Calculated properties

| formula | symmetry | system | functional | remark | result | measured |
|---|---|---|---|---|---|---|
| NaInSe$_{2}$ | #122 | - | r²SCAN | - | electronic contribution to the dielectric constant 4.91 | - |
| Be2GeSiN4 | Pc | - | r²SCAN | - | mean atomic volume 9 Å³ per atom | - |
| Ag$_{2}$GaAlO$_{4}$ | #164 | - | Boltzmann equation in r2SCAN | - | off-diagonal share of the lattice thermal conductivity at 300 K from r2SCAN Boltzmann transport 1.00 %; ratio of maximum to minimum directional lattice thermal conductivity at 300 K from the Boltzmann transport equation with the r2SCAN functional 1.07; lowest directional κ$_{L}$ at 300 K (r2SCAN, phonon BTE) 26.01 W m⁻¹ K⁻¹; average phonon broadening relative to mode frequency at 300 K from the BTE with the r2SCAN functional 1.10 %; average lattice thermal conductivity at 300 K (r2SCAN) 27.3 W m⁻¹ K⁻¹ | - |
| Ga$_{2}$SnTe(210) | #115 | - | r²SCAN | - | surface formation energy 0.5 J/m2 | - |
| Sr$_{5}$Ti$_{2}$N$_{6}$(111) | #15 | - | r2SCAN+rVV10 | - | surface formation energy 1.1 J/m2 | - |
| CuZn2AlSe4 | I-42m | - | r2SCAN+rVV10 | - | magnetization M 0.0 μ_B/atom | - |
| LiHfAu$_{4}$ | #12 | - | isotropic Eliashberg theory in r2SCAN | - | isotropic Migdal–Eliashberg critical temperature 0.0 K | - |
| CuSbS3 | P21/c | temperature: 300 | r2SCAN+rVV10 | - | κ$_{L}$ along c at 300 K (r2SCAN-BTE) 0.98 W m⁻¹ K⁻¹ | - |
| Y$_{3}$GaN | #221 | - | r2SCAN, with independent particles | - | 365 nm k value of the film 2.19; Re(ñ) of the film at 365 nm 1.85 | - |
| GaV$_{3}$O$_{9}$ | #15 | - | r2SCAN+U | - | K$_{0}$ 44 GPa | - |
| Heusler Pd$_{2}$MnGe | #225 | - | r²SCAN | - | largest local moment 4.11 μB; μ_0M_s 0.85 T; absolute spin polarisation at the Fermi level 6 %; ferromagnetic stabilization energy relative to the lowest competing magnetic order 32 meV per magnetic atom | saturation moment per atom 0.8 μB (L21, spontaneous magnetisation at 4.2 or 5 K) |
| TaW$_{2}$ | #194 | - | r2SCAN, from the optical spectrum | - | free-carrier plasma energy 3.56 eV | - |
| CaLaPt$_{2}$P$_{2}$ | #187 | spin-orbit: if heavy | Ziman's formula (on r2SCAN's electron-phonon coupling, with PBEsol's spin-orbit correction) | - | relative increase in electron-phonon resistivity with temperature at 300 K in r²SCAN (spin-orbit correction included, if any) 0.369 % per K | - |
| Zn$_{2}$SnGeP$_{4}$ | #82 | - | HSE06 | - | calculated energy band gap 1.9 eV | - |
| Al$_{2}$VO$_{5}$ | #63 | - | r2SCAN+U | - | mean atomic volume 10 Å³ per atom | - |
| Ir$_{2}$Si | #62 | - | Meep, on r2SCAN | - | wire-grid extinction ratio (ER) at λ = 248 nm 36.4 dB; transmission of the wire grid at 248 nm 43 % | - |
| Sc$_{6}$Fe$_{2}$Al | #71 | - | r²SCAN | - | energy width of the hyperbolic regime 0.00 eV; chroma √(a*² + b*²) 2; L* colour parameter 78.6; CIELAB a* 0.00; b* 2; smallest principal value of ħω_p 1.17 eV | - |
| ZrTa$_{2}$C | #65 | - | r2SCAN, for the best-conducting or the mean polarisation | above a zero of ε1 at 1.60 eV that is too damped to count | lowest plasmon energy (best-conducting or mean polarization) 19.23 eV | - |
| MgZn4O5 | P3m1 | - | Boltzmann equation in the hybrid HSE06 | - | lattice thermal conductivity anisotropy κ$_{max}$/κ$_{min}$ at 300 K (HSE06) 1.87; κ$_{L}$ along the lowest-κ$_{L}$ direction (HSE06, 300 K) 21.89 W m⁻¹ K⁻¹; average frequency-normalised phonon broadening at 300 K at the HSE06 level 0.9 %; average lattice thermal conductivity at 300 K from the Boltzmann transport equation (HSE06) 34.55 W m⁻¹ K⁻¹ | - |
| CsSmCdSe$_{3}$ | #63 | - | HSE06 | 4f levels left out | calculated energy band gap 3.0 eV | band gap 2.47 eV (single crystal, (010) face) |
| Hg$_{3}$ZnS$_{4}$ | #215 | - | Boltzmann equation in r2SCAN+rVV10 | - | proportion of κ$_{lat}$ due to interband phonon tunnelling at 300 K (r2SCAN with vdW interactions) 28.53 %; ratio of maximum to minimum directional lattice thermal conductivity at 300 K from the Boltzmann transport equation with the r2SCAN functional 1.00; lowest directional κ$_{L}$ at 300 K (r2SCAN, phonon BTE) 0.56 W m⁻¹ K⁻¹; mean relative phonon linewidth at 300 K (dispersion-corrected r2SCAN) 6.9 %; BTE-calculated mean phonon thermal conductivity κ$_{ph}$ at 300 K using the r²SCAN functional 0.56 W m⁻¹ K⁻¹ | - |
| MnFeAl | #194 | - | r²SCAN | - | shear modulus 89 GPa; tensile modulus 220 GPa | - |
| Sc2Mg2Rh | I4/mmm | - | r²SCAN | - | mean atomic volume 21 Å³ per atom | - |
| LiCu$_{3}$Ge | #11 | - | r²SCAN | - | intermediate-to-maximum principal plasma frequency ratio 0.89; solar absorptivity of a planar surface 34 %; luminous transmittance in daylight (10 nm film) 34 %; plasmonic quality factor −ε$_{1}$/ε$_{2}$ at 633 nm 0.78; reflectivity R(λ = 633 nm) 66 %; polarization contrast in reflectance at 633 nm 9 points | - |